First-principles data

* Si(100)-(2×1), with one H on each dimer atom, after replacing 5.1 H per nm² by Cl, removal of one surface atom as SiCl2(g), 1.18 nm² cell: RPBE//r2SCAN+rVV10 (remark: not checked against measurements; an upper bound) lowest removal energy found among the sites, with any ligands supplied by the surface 4.14 eV